{"compound": "amorphous indium gallium oxide with an atomic In:Ga ratio of 3:1", "system": "O atom (bonded to 2 In and 2 Ga at 1.84 to 2.31 Å), pristine, quenched model 6", "method": "HSE06 on r2SCAN geometries", "remark": "such values missed their lab check; a learned potential made the glass", "¹⁷O quadrupole coupling constant (C_Q) [MHz]": -2.21}
{"compound": "amorphous In-Ga-Zn oxide (In:Ga:Zn = 2:1:3)", "system": "O atom (bonded to 1 In, 1 Ga and 2 Zn; 2.95 Å from the defect) at an O vacancy (charge 0; the missing O was bonded to 2 In and 1 Zn; nearest metals Zn at 1.3 Å, In at 2.1 Å, In at 2.2 Å, Ga at 2.9 Å and Ga at 3.0 Å)", "method": "LAK on r2SCAN geometries", "remark": "such values missed their lab check; a learned potential made the glass", "¹⁷O quadrupole coupling constant (C_Q) [MHz]": 1.93}
{"compound": "amorphous indium gallium oxide with an atomic In:Ga ratio of 1:5", "system": "O atom (bonded to 1 In and 2 Ga at 1.86 to 2.17 Å), pristine, quenched model 8", "method": "HSE06 on r2SCAN geometries", "remark": "such values missed their lab check; a learned potential made the glass", "¹⁷O quadrupole coupling constant (C_Q) [MHz]": 4.55}
{"compound": "amorphous indium gallium oxide with an atomic In:Ga ratio of 1:2", "system": "O atom (bonded to 1 In and 3 Ga; to 1 In and 2 Ga without the defect; 2.77 Å from the defect) at interstitial H (charge -1; as a hydroxyl; nearest metals Ga at 2.4 Å, Ga at 2.6 Å, In at 2.6 Å, Ga at 2.7 Å and In at 3.0 Å)", "method": "LAK on r2SCAN geometries", "remark": "such values missed their lab check; a learned potential made the glass; metals trap two of the electrons, and in HSE06 such forms are almost never as stable as charge +1", "¹⁷O quadrupole coupling constant (C_Q) [MHz]": -4.04}
{"compound": "amorphous In-Zn oxide (In:Zn = 2:1)", "system": "O atom (bonded to 3 In and 1 Zn; 3.06 Å from the defect) at an O vacancy (charge +2; the missing O was bonded to 4 In and 1 Zn; nearest metals In at 2.3 Å, In at 2.3 Å, Zn at 2.4 Å, In at 2.4 Å and In at 2.5 Å)", "method": "DFT (r2SCAN)", "remark": "such values missed their lab check; a learned potential made the glass", "¹⁷O quadrupole coupling constant (C_Q) [MHz]": -3.33, "electric field gradient asymmetry parameter": 0.67}
{"compound": "amorphous InGaZnO4", "system": "O atom (bonded to 2 In, 1 Ga and 1 Zn; 2.80 Å from the defect) at an O vacancy holding one H (charge -1; as H on metal; the missing O was bonded to 3 In; nearest metals In at 1.7 Å, In at 1.8 Å, In at 2.2 Å, Zn at 3.1 Å and In at 3.2 Å)", "method": "HSE06 on r2SCAN geometries", "remark": "such values missed their lab check; a learned potential made the glass; it may ionize in a larger cell; metals trap two of the electrons, and in HSE06 such forms are almost never as stable as charge +1", "¹⁷O quadrupole coupling constant (C_Q) [MHz]": -2.06}
{"compound": "amorphous indium zinc oxide with an atomic In:Zn ratio of 1:2", "system": "O atom (bonded to 2 In and 1 Zn at 1.88 to 2.05 Å), pristine, quenched model 4", "method": "DFT (r2SCAN)", "remark": "such values missed their lab check; a learned potential made the glass", "¹⁷O quadrupole coupling constant (C_Q) [MHz]": 4.35, "electric field gradient asymmetry parameter": 0.67}
{"compound": "amorphous Ga2O3", "system": "O atom (bonded to 3 Ga; 2.61 Å from the defect) at an O vacancy (charge 0; the missing O was bonded to 3 Ga; nearest metals Ga at 1.4 Å, Ga at 1.5 Å, Ga at 2.8 Å, Ga at 3.2 Å and Ga at 3.3 Å)", "method": "DFT (r2SCAN)", "remark": "such values missed their lab check; a learned potential made the glass", "¹⁷O quadrupole coupling constant (C_Q) [MHz]": 6.04, "electric field gradient asymmetry parameter": 0.49}
{"compound": "amorphous InGaZnO_x (In/Ga/Zn molar ratio 2/3/1)", "system": "O atom (bonded to 2 In and 1 Zn; 3.09 Å from the defect) at an O vacancy (charge 0; the missing O was bonded to 1 In and 2 Ga; nearest metals Ga at 1.7 Å, Ga at 1.8 Å, In at 2.6 Å, In at 3.2 Å and Zn at 3.5 Å)", "method": "LAK on r2SCAN geometries", "remark": "such values missed their lab check; a learned potential made the glass", "¹⁷O quadrupole coupling constant (C_Q) [MHz]": 2.99}
{"compound": "amorphous indium zinc oxide with an atomic In:Zn ratio of 1:5", "system": "O atom (bonded to 1 In and 3 Zn; to 4 Zn without the defect; 2.52 Å from the defect) at interstitial H (charge -1; as H on metal; nearest metals Zn at 1.7 Å, Zn at 1.7 Å, Zn at 1.9 Å, Zn at 3.1 Å and Zn at 3.2 Å)", "method": "HSE06 on r2SCAN geometries", "remark": "such values missed their lab check; a learned potential made the glass; usually not the lowest form at this charge; the sign means little, as η is near 1", "¹⁷O quadrupole coupling constant (C_Q) [MHz]": -3.61}
{"compound": "amorphous InGaZnO_x (In/Ga/Zn molar ratio 1/3/6)", "system": "O atom (bonded to 1 In and 3 Zn; 3.08 Å from the defect) at an O vacancy with one H 3.6 Å away (charge -1; as H on metal; the missing O was bonded to 4 Zn; the metals nearest to the vacant site are Zn at 1.6 Å, In at 1.6 Å, Zn at 1.9 Å, Zn at 3.3 Å and Zn at 3.5 Å)", "method": "HSE06 on r2SCAN geometries", "remark": "such values missed their lab check; a learned potential made the glass; metals trap two of the electrons, and in HSE06 such forms are almost never as stable as charge +1; the sign means little, as η is near 1", "¹⁷O quadrupole coupling constant (C_Q) [MHz]": -1.37}
{"compound": "amorphous gallium zinc oxide with an atomic Ga:Zn ratio of 1:5", "system": "O atom (neighbours Ga at 1.95 Å (which has 3 O), Zn at 1.96 Å (4 O), Ga at 1.96 Å (5 O), Zn at 2.07 Å (4 O); 3.03 Å from the defect) at an O vacancy with one H 2.8 Å away (charge -1; as H on metal; the missing O was bonded to 1 Ga and 2 Zn; the metals nearest to the vacant site are Zn at 1.5 Å, Ga at 1.6 Å, Zn at 1.9 Å, Zn at 3.2 Å and Zn at 3.5 Å)", "method": "LAK on r2SCAN geometries", "remark": "such values missed their lab check; a learned potential made the glass; metals trap two of the electrons, and in HSE06 such forms are almost never as stable as charge +1", "¹⁷O quadrupole coupling constant (C_Q) [MHz]": -3.28, "electric field gradient asymmetry parameter": 0.84}